Computed values

When 1L-SnTe in the SnS-type phase (second-lowest form kept from a search in a 2×2 cell, on the polar form's lattice, space group Cmm2) is calculated with r2SCAN+rVV10 (remark: not checked against measurements; only roughly relaxed, and may have returned to the polar or another known form), the energy measured from that of the polar phase is 17.00 meV per 4-atom cell, the magnitude of the electrostatic potential step across it is 0.000 V and the geometric thickness (between the outermost planes of atomic centers) is 3.07 Å.

When 2D SnS (monolayer, SnS prototype) (nonpolar phase at the polar phase's lattice constants, under -2% biaxial strain) is calculated with HSE06 on r2SCAN+rVV10 geometries (remark: not checked against measurements), the energy measured from that of the polar phase is 74.93 meV per 4-atom cell.

When 1L-SnSe in the SnS-type phase (nonpolar phase at the polar phase's lattice constants, under +2% biaxial strain) is calculated with PBEsol (remark: not checked against measurements), the energy measured from that of the polar phase is 6.57 meV per 4-atom cell.

We ran HSE06 on r2SCAN+rVV10 geometries on 1L-GeS in the SnS-type phase (at +2% strain along the zigzag axis with the other axis held, in a form with no polar shift, on the polar form's lattice) (remark: not checked against measurements) and found that its energy measured from that of the polar phase is 795.37 meV per 4-atom cell.